First-principles data

r²SCAN gives the (001) facet of SmRu2Ge2 (#139) (outermost layer a half layer of Sm, subsurface Ge) a shift of the outer Sm atoms toward the vacuum, relative to the slab midplane of -0.52 Å. r2SCAN+rVV10 gives the (001) facet of ZrSnBi (#129) (outermost layer Bi, subsurface Zr) a shift of the outer Bi atoms toward the vacuum, relative to the slab midplane of -0.14 Å. r²SCAN predicts that the (110) facet of pyrite-type PtAs2 (outermost layer As, subsurface Pt2As2, from the bulk band edges) has an E_vac − E_CBM of 4.71 eV. r²SCAN gives the (101) facet of Ta6MoPt (#139) (outermost layer Pt, subsurface Ta) a WF of 4.60 eV. r²SCAN gives F migration by the interstitial mechanism in W (Im-3m) (bcc) a migration barrier for 3D diffusion of 0.36 eV. r²SCAN predicts that the (110) facet of ε-Ti2N (#136) (outermost layer Ti, subsurface Ti2N2) has a shift of the outer Ti atoms toward the vacuum, relative to the slab midplane of -0.14 Å. r2SCAN+rVV10 gives the (01-18) surface of MgCdSe2 (R3m) (ending in MgCdSe2 over MgCdSe2, from the bulk band edges) an ionization potential of 6.15 eV. r2SCAN+rVV10 gives the (110) facet of cubic Yb4As3 (outermost layer As, subsurface YbAs and, on the other side, outermost layer YbAs, subsurface 2 Yb) an average surface energy of 1.38 J/m^2 and a tensile surface stress averaged over both faces and all in-plane directions of 0.1 N/m. r2SCAN+rVV10 with HSE06 band edges predicts that Sr vacancy in Sr3ScP3 (P21/c) (site 4e at 0.31 0.74 0.79, in the growth that favours it most) (remark: further charges may be stable) has a defect formation energy ΔH_D,q (q = +3, E_F = E_V) of 1.93 eV, a defect formation energy ΔH_D,q (q = +2, E_F = E_V) of 2.27 eV, a defect formation energy ΔH_D,q (q = +1, E_F = E_V) of 3.46 eV, a defect formation energy ΔH_D,q (q = 0, E_F = E_V) of 4.23 eV, a defect formation energy ΔH_D,q (q = -1, E_F = E_V) of 4.34 eV and a defect formation energy ΔH_D,q (q = -2, E_F = E_V) of 5.07 eV. r2SCAN+rVV10 predicts that the (011) facet of monoclinic CsSnCl3 (outermost layer Cl, subsurface Sn, Cl and Sn) has a surface energy of 0.23 J/m^2. PBE0 predicts that a defect pair of substitutional silicon on the germanium site and a germanium vacancy in rutile GeO2 (remark: Si_Ge–v_Ge(-4) may not be converged; Si_Ge–v_Ge can rearrange into a lower defect; v_Ge(-4) may not be converged; v_Ge can rearrange into a lower defect) has a binding energy E_b (positive = bound) for (Si_{Ge}-V_{Ge})′′′′ formed from Si_{Ge}^× + V_{Ge}′′′′ of 0.22 eV. r2SCAN+rVV10 predicts that the (10-14) facet of TlTmTe2 (#166) (outermost layer Te, subsurface TlTm) (remark: 4f levels left out) has a direction-averaged surface stress (tensile positive) of 0.4 N/m. HSE gives the (0001) facet of Ba2La2ZnW2O12 (#148) (outermost layer Ba, subsurface 3 O, from the bulk band edges) an E_vac − E_CBM of 0.62 eV. HSE predicts that substitutional silicon on the boron site in Pb2(BO3)Br (#150) has a (−1/+1) defect level above the top of the valence band of 3.32 eV and a (−1/+1) defect level below the bottom of the conduction band of 0.96 eV. r²SCAN gives the (101) facet of MoBe12 (#139) (outermost layer Be, subsurface 4 Be and, on the other side, outermost layer Be, subsurface MoBe4) an average surface energy of 2.36 J/m^2 and a tensile surface stress averaged over both faces and all in-plane directions of 1.7 N/m. r²SCAN gives dilute-limit Al incorporation in Ca3Ag8 (#229) (remark: it replaces Ag) a ΔH_sol at saturation of -0.01 eV and a misfit volume ΔV of -2.5 Å³ per solute atom.